Computed values

crystal	space group	system	functional	remark	Seebeck coefficient at 600 K (doping 1e+18 per cm³) [μV/K]	Seebeck coefficient at 600 K (doping 1e+19 per cm³) [μV/K]	Seebeck coefficient at 600 K (doping 1e+20 per cm³) [μV/K]	Seebeck coefficient at 600 K (doping 1e+21 per cm³) [μV/K]
CaCdSn	#189	electrons in the conduction band	r2SCAN + spin-orbit coupling	The undoped crystal's own electrons and holes change the coefficient by 10 μV/K or more up to 10²⁰ per cm³ at 300 K, up to 10²¹ at 600 K and up to 10²¹ at 900 K, and the second set's often at heavier doping and lower temperature too. Those values hang on the overlap, and on giving electrons and holes the same relaxation time. r2SCAN can close a real gap. HSE06 gives these bands no gap	-79	-79	-83	-53
LiCaAlN2	#14	electrons in the conduction band	HSE06 + spin-orbit coupling	-	-657	-459	-264	-94
Sr2Pt3O8	C2/m	electrons	r2SCAN + spin-orbit coupling	The undoped crystal's own electrons and holes change the coefficient by 10 μV/K or more up to 10¹⁸ per cm³ at 900 K, and the second set's often at heavier doping and lower temperature too. Those values hang on the gap, and on giving electrons and holes the same relaxation time. r2SCAN usually makes a gap too narrow. HSE06 gives these bands a gap of 2.90 eV	-736	-538	-340	-145
BaLaAgO3	#11	electrons in the conduction band	HSE06 + spin-orbit coupling	-	-649	-452	-264	-116
ErWC2	#62	valence-band holes	r2SCAN + spin-orbit coupling	The undoped crystal's own electrons and holes change the coefficient by 10 μV/K or more up to 10²¹ per cm³ at 300 K, up to 10²¹ at 600 K and up to 10²¹ at 900 K, and the second set's often at heavier doping and lower temperature too. Those values, of which some even have their sign reversed, hang on the overlap, and on giving electrons and holes the same relaxation time. r2SCAN can close a real gap	-3	-3	-3	-5
wolframite InNbO4	-	valence-band holes	HSE06 + spin-orbit coupling	-	808	610	413	226
diamond (C)	-	electrons in the conduction band	HSE06 + spin-orbit coupling	-	-643	-445	-251	-91
alpha-NaAsF6	-	valence-band holes	r2SCAN + spin-orbit coupling	The holes are so heavy that they may hop rather than move in bands, which the calculation assumes	983	785	586	388